Simulation summary

formula & space group & functional & result \\
\hline
BaCuPdF6 & C2 & r2SCAN & ΔE_hull 55 meV atom⁻¹; cohesive energy per atom 4.14 eV/atom; density 4.72 g/cm3 \\
Pu3NaRb4O12 & Im-3m, No. 229 & r2SCAN & total magnetic moment per atom 0.1 μ_B/atom \\
Au7Ga3 & P63mc & r2SCAN & unscreened intraband plasma energy 4.98 eV; minimum unscreened plasma energy over polarizations 4.22 eV; −Re(ε)/Im(ε) at a wavelength of 633 nm 0.63; solar absorptance of an opaque sample 29 %; luminous transmittance of a 10 nm thick film 19 %; hyperbolic spectral bandwidth Δ(ħω) 0.00 eV \\
C12H16N2O5S & P-1, No. 2 & r2SCAN+rVV10 & electron effective mass m* 4.80 m_e \\
Au2Sr3As4 & C2/m, No. 12 & r2SCAN+rVV10 & modulus of rigidity 25.0 GPa; Young's modulus E 65.4 GPa; transverse contraction ratio 0.31; density 7.06 g/cm3; inverse volume compressibility 53.8 GPa; universal anisotropy index A^U 1.7 \\
tin diselenide & R-3m, No. 166 & r2SCAN+rVV10 & tin 5s occupation number per atom 1.3; occupied Sn 5s band center relative to the valence band maximum -7.43 eV; tin 5p occupation number per atom 2.1; selenium 4p occupation number per atom 4.4; occupied Se 4p band center relative to the valence band maximum -1.97 eV \\
Zn4SrBa & Immm, No. 71 & r2SCAN & modulus of rigidity 12.9 GPa; Young's modulus E 34.4 GPa; transverse contraction ratio 0.34; density 5.05 g/cm3; inverse volume compressibility 34.2 GPa; universal anisotropy index A^U 0.18 \\
Ga2AgSrGe & Imm2, No. 44 & r2SCAN & stiffness coefficient c55 36.3 GPa; stiffness coefficient c66 29.8 GPa \\
TlFe2Br8 & C2/m & r2SCAN+U+rVV10 & stiffness coefficient c11 20.5 GPa; stiffness coefficient c12 8.4 GPa; stiffness coefficient c13 7.8 GPa; stiffness coefficient c22 12.4 GPa; stiffness coefficient c23 6.3 GPa; stiffness coefficient c33 22.6 GPa \\
CoSrO2Br & Cmcm, No. 63 & r2SCAN+U & volume 19 Å³ per atom \\
Pd3La2Si2 & C2/m, No. 12 & r2SCAN & E_f -0.9 eV/atom \\
Y4ZrSb5 & I4/m & r2SCAN+rVV10 & Y-4d N(E_F) per eV per Y atom 0.29; Zr-4d N(E_F) per eV per Zr atom 0.83; Sb-5s N(E_F) per eV per Sb atom 0.002; Sb-5p N(E_F) per eV per Sb atom 0.096 \\